Calculations on KSeCN in No. 14 with r2SCAN, of the electrons alone, at long wavelengths yield a birefringence of 0.187 and a refractive index of 1.674.
Calculations on BiNbSe2 in P-6m2 with r2SCAN+rVV10 yield a volume of 24.1 Å³/atom.
With r2SCAN+rVV10, we obtain for Nb<sub>2</sub>BS MAX phase a highest plasma frequency of any direction of 5.30 eV and a difference between the highest and the lowest plasma frequency of 0.74 eV.
With HSE, we obtain for Th<sub>2</sub>COF<sub>2</sub> in No. 160 a volume of 16.0 Å³/atom.
Calculations on B<sub>2</sub>O<sub>3</sub> in No. 146 with r²SCAN yield a static dielectric constant of 3.3. In the lab, B2O3 (amorphous) shows a static permittivity of 3.2 (trace sodium oxide impurity).
With G0W0 with spin-orbit coupling, we obtain for SrSnGeSe3S in Cc a calculated band gap of 2.23 eV.
Calculations on Ni<sub>2</sub>CdIn<sub>8</sub> in No. 65 with r²SCAN yield a density of 6.94 g/cm³, a cohesive energy of 2.76 eV/atom and a states at Fermi level of 0.19 per eV per atom.
With r²SCAN, we obtain for BaAg<sub>2</sub>Ge<sub>2</sub> in No. 139 a density of 7.20 g/cm³, an energy above competing phases of 17 meV/atom, a cohesive energy of 3.47 eV/atom and a states at Fermi level of 0.35 per eV per atom.
With r²SCAN, we obtain for RbYO2 in R-3m a formation energy of -2.96 eV/atom.
Calculations on SrCd2 in P63/mmc with PBEsol with the coupling to phonons yield a Sommerfeld coefficient γ of 5.77 mJ/(mol K²).
Calculations on LuScS<sub>2</sub> in No. 59 with linear response in PBEsol yield an electron-phonon coupling λ of 0.78.
Calculations on RhCd<sub>2</sub> in No. 123 with r²SCAN yield a formation energy of -0.20 eV/atom.
With r²SCAN, we obtain for La<sub>5</sub>ThIn<sub>2</sub> in No. 139 a volume of 32.2 Å³/atom.
With r2SCAN+rVV10, we obtain for LaSbTe in P4/nmm a formation energy of -1.49 eV/atom.
Calculations on Ca<sub>3</sub>Hg<sub>2</sub> in No. 127 with r2SCAN, from the optical spectrum yield a plasma energy of the free electrons of 4.10 eV.
With r²SCAN, we obtain for Na<sub>2</sub>CO<sub>3</sub> in No. 15 a calculated band gap of 4.29 eV.
Calculations on Ca<sub>3</sub>AsN in No. 194 with r2SCAN+rVV10 yield a density of 3.20 g/cm³, an energy above competing phases of 113 meV/atom and a cohesive energy of 4.12 eV/atom.
With r2SCAN+rVV10, we obtain for PbNb<sub>2</sub>CF<sub>2</sub> in No. 164 a share of sunlight that a flat surface absorbs of 37 %, a plasmonic quality −ε1/ε2 at 633 nm of 0.50 and a reflectance at 633 nm of 64 %.
Calculations on La<sub>2</sub>AcIn in No. 123 with r2SCAN+rVV10 yield a net magnetic moment of 0.00 μB/atom.
Calculations on BaSr<sub>2</sub>Cu<sub>6</sub>Al<sub>3</sub> in No. 164 with GGA-PBEsol yield a formation energy of -0.21 eV/atom.
With HSE, we obtain for SbAsO<sub>4</sub> in No. 62 a formation energy of -1.26 eV/atom.
Calculations on MoO<sub>2</sub>Br<sub>2</sub> in No. 9 with r2SCAN+rVV10 yield a density of 4.27 g/cm³, an energy above competing phases of -33 meV/atom and a cohesive energy of 4.35 eV/atom.
With r²SCAN, we obtain for GaB<sub>2</sub>P<sub>3</sub>O<sub>12</sub> in No. 5 a density of 2.99 g/cm³, an energy above competing phases of 17 meV/atom and a cohesive energy of 5.71 eV/atom.
Calculations on HfAl2 in Fd-3m with GGA-PBEsol yield a phonon-limited resistivity at 300 K along the best direction of 27.97 μΩ cm, a ratio of the highest to the lowest resistivity by direction of 1.00 and a resistivity at 300 K of a square wire 8 nm wide of 80.2 μΩ cm.
Calculations on Pt<sub>4</sub>Zn<sub>5</sub>Ge<sub>3</sub> in No. 111 with r2SCAN with the coupling to phonons yield a Sommerfeld coefficient γ in r2SCAN of 22.33 mJ/(mol K²).
Calculations on RbNaSiO<sub>3</sub> in No. 7 with r²SCAN yield a net magnetic moment of 0.00 μB/atom.
With r²SCAN, we obtain for NaLiO in P63/mmc an energy above competing phases of 63 meV/atom.
With r2SCAN, of the electrons alone, at long wavelengths, we obtain for Rb<sub>3</sub>TaO<sub>4</sub> in No. 59 a refractive index of 1.604 and a birefringence of 0.010.
Calculations on CuZnTeI in No. 160 with GGA-PBE yield a formation energy of -0.30 eV/atom.
With r2SCAN, from the optical spectrum, we obtain for CaW<sub>2</sub>B<sub>6</sub> in No. 71 a plasma energy of the free electrons of 4.62 eV.
With a calculation of effective masses (r2SCAN on HSE06's structure, without spin-orbit coupling), we obtain for Na<sub>3</sub>La<sub>3</sub>Sn<sub>2</sub>Se<sub>8</sub> in No. 5 a distance from the holes' edge to the other spin's of 0.00 eV and a mean mass of the heavier carrier in r2SCAN of 0.35 mₑ.
With r2SCAN, of the electrons alone, we obtain for 6R-PbI<sub>2</sub> a birefringence of 0.309 and a refractive index of 2.346. As measured, PbI2 (P-3m1) has a refractive index of 2.7.